Calculated properties

InGaZnO4 (amorphous, quench rate = 3 K/ps), In atom (bonded to 6 O; 3.60 Å from the defect) at interstitial H (charge +1; as a hydroxyl; nearest metals In at 2.5 Å, In at 2.7 Å, In at 2.7 Å, Zn at 2.7 Å and Ga at 2.7 Å) / r²SCAN (remark: such values missed their lab check, which had only other elements; a learned potential made the glass) / quadrupole coupling C_Q of ¹¹⁵In 181 MHz / field-gradient asymmetry η 0.68